Computed values

Compound & System & Method & Remark & Reaction barrier measured from the adsorbed reactant [eV] \\
\hline
reaction Ru(dmpd)2* → Ru(CH3C(CH)CHC(CH2)CH3)(dmpd)* + H* on Ru(0001) precovered with 1.3 dmpd per nm² & 1.59 nm² cell, dmpd: 2,4-dimethylpentadienyl & RPBE//rev-vdW-DF2 & the reactant is unbound in this method, so this means little & 0.55 \\